DFT results

* the reaction Co(CH2CHCH2)(CO)3* → Co(CH2CHCH)(CO)3* + H* on Co/Si-terminated CoSi(100) precovered with 15.4 H per nm², 1.56 nm² cell: r2SCAN+rVV10//rev-vdW-DF2 (remark: the same calculation in rev-vdW-DF2 missed its lab check on clean surfaces' barriers; the slab's lower magnetic state isn't used) ETS − E(gas-phase reactant) -0.29 eV, transition-state energy relative to that on the clean surface, both referenced to the gas phase 1.46 eV
* reaction RuCp2* → Ru(Cp)* + (Cp)* on Al-terminated RuAl(100) precovered with 6.2 CH3 per nm², surface cell area 1.61 nm²: RPBE//rev-vdW-DF2 (remark: the saddle has no imaginary mode on a rigid slab; a lower path may have been missed; DFT didn't follow the whole path) ETS − E(gas-phase reactant) 3.62 eV
* the reaction SiH2I2* → SiH2I* + I* on Si-terminated tetragonal WSi2(112) precovered with 14.5 Si per nm², 1.24 nm² cell: rev-vdW-DF2 (remark: this method missed its lab check on clean surfaces' barriers; the barrier may be far too high, as the path may not begin at the reactant's lowest pose; the search may have missed a lower arrangement of the layer) ETS − E(gas-phase reactant) -0.49 eV, transition-state energy relative to that on the clean surface, both referenced to the gas phase -0.02 eV
* the reaction RuF5* → RuF4* + F* on Ru/Si-terminated CsCl-type RuSi(110) precovered with 6.2 Cl per nm², 0.97 nm² cell: RPBE//rev-vdW-DF2 (remark: the saddle has no imaginary mode on a rigid slab; the surface itself rearranges; the search may have missed a lower arrangement of the layer) ETS − E(gas-phase reactant) -0.66 eV, transition-state energy relative to that on the clean surface, both referenced to the gas phase 1.51 eV
* reaction HI* → H* + I* on Ru(0001) precovered with 1.3 hfac per nm², 1.59 nm² cell, hfac: hexafluoroacetylacetonate: optB88-vdW//rev-vdW-DF2 (remark: the same calculation in rev-vdW-DF2 missed its lab check on clean surfaces' barriers; any barrier to entering the layer is left out; the saddle is mainly another motion than the bond's breaking) ETS − E(gas-phase reactant) -0.92 eV
* reaction Ir(hfac)(CO)2* → Ir(hfac)(CO)* + CO* on Ir(211) precovered with 7.7 CO per nm², 1.82 nm² cell, hfac: hexafluoroacetylacetonate: RPBE//rev-vdW-DF2 ETS − E(gas-phase reactant) 3.05 eV, transition-state energy relative to that on the clean surface, both referenced to the gas phase 4.69 eV
* CH3CH2OH* → CH2CH2OH* + H* on Mo(110) precovered with 1.7 C6H6/nm², surface cell area 1.75 nm²: RPBE//rev-vdW-DF2 (remark: any barrier to entering the layer is left out) ETS − E(gas-phase reactant) 1.05 eV
* cleavage of SiCl4* into SiCl3* + Cl* on a Mo3Si(110) slab terminated by Si and pre-covered by 3.0 CO per nm², surface cell area 1.35 nm²: RPBE//rev-vdW-DF2 (remark: any barrier to entering the layer is left out; DFT didn't follow the whole path) ETS − E(gas-phase reactant) 1.00 eV